{"formula": "Mg2ScWO6", "sg": "R3", "xc": "DFT-PBEsol", "density of states within about 0.4 eV of the Fermi level [states/eV per atom]": 0.537}
{"formula": "HfPt2NiSi4", "sg": "Pm", "xc": "DFT-r2SCAN", "density of states within about 0.4 eV of the Fermi level [states/eV per atom]": 0.332}